DFT results

compound; system; theory; remark; result
chlorinated monoclinic HfO2(-111), with 2.3 terminal Cl and 6.9 bridging Cl per nm²; "surface O atom (bonded to 3 Hf; 2.8 Å below the surface's top heavy atom; one of 9 alike)"; r²SCAN on r²SCAN+rVV10 geometries; -; "Bader charge on O in the ground state -1.31 e; final-state partial charge on O from Bader analysis, including the charge of the core hole -0.80 e; range of initial-state O 1s core-level shifts among like atoms (max − min) 0.15 eV"
α-cristobalite SiO2(101) surface with 4.9 single silanol groups per nm²; "O atom (in Cl4HMoO; bonded to H and Mo; donating an H bond to O) of the adsorbed product of the step O-H* + MoOCl4 → O-MoCl4(OH)*, coverage 0.61 × 10¹⁴ cm⁻²"; r²SCAN on r²SCAN+rVV10 geometries; the product may have lower forms; "Bader charge on O in the ground state -1.05 e; final-state partial charge on O from Bader analysis, including the charge of the core hole -0.76 e; Bader electrons gained by the adsorbate upon core-hole creation (overestimates the charge transfer) 0.20"